DFT results

With DFT (PBEsol), we obtain for tetragonal BaMg2Cu2 [I4/mmm, No. 139] (remark: without LO-TO splitting) an ω_max(Γ) of 249 1/cm.

With DFT (PBEsol), we obtain for trigonal LuCuS2 [P3m1, No. 156] (remark: without LO-TO splitting) an ω_max(Γ) of 349 1/cm.

With r2SCAN meta-GGA, we obtain for trigonal W2MoGeC4 [P3m1, No. 156] (biaxially strained by -1% in the (11-20) plane) (remark: without LO-TO splitting) an ω_max(Γ) of 736 1/cm.

With r2SCAN meta-GGA, we obtain for AgCuCdSnSeS3 [P1] (+3% biaxial strain in the (010) plane) (remark: without LO-TO splitting) an ω_max(Γ) of 306 1/cm.

Calculations on monoclinic dibismuth tetroxide (BiO2) [C2/c, No. 15] with r2SCAN meta-GGA (remark: without LO-TO splitting) yield an ω_max(Γ) of 656 1/cm.

Calculations on hexagonal trimagnesium dinitride (Mg3N2) [P63/mmc, No. 194] with DFT (PBEsol) (remark: without LO-TO splitting) yield an ω_max(Γ) of 668 1/cm.

With DFT (PBEsol), we obtain for Ge3Si2C [P3m1] (-0.5% biaxial strain in the (10-10) plane) (remark: without LO-TO splitting) an ω_max(Γ) of 745 1/cm.

With r2SCAN meta-GGA, we obtain for orthorhombic MoW2N6 [C222, No. 21] (at a pressure of 1.5 GPa) (remark: without LO-TO splitting) an ω_max(Γ) of 1205 1/cm.

With r2SCAN meta-GGA, we obtain for trigonal In6NP2As3 [P3m1, No. 156] ((0001) biaxial strain, ε∥ = +2%, ε⊥ = 0) (remark: without LO-TO splitting) an ω_max(Γ) of 492 1/cm.

With rVV10, we obtain for tetragonal vanadium(V) fluoride (VF5) [P4/n, No. 85] (at a pressure of 3 GPa) (remark: without LO-TO splitting) an ω_max(Γ) of 742 1/cm.

Calculations on rhombohedral In4PSb3 [R3m, No. 160] with DFT (PBEsol) (remark: without LO-TO splitting) yield an ω_max(Γ) of 291 1/cm.

With DFT (PBEsol), we obtain for tetragonal SiGe7 [I-42m, No. 121] (remark: without LO-TO splitting) an ω_max(Γ) of 380 1/cm.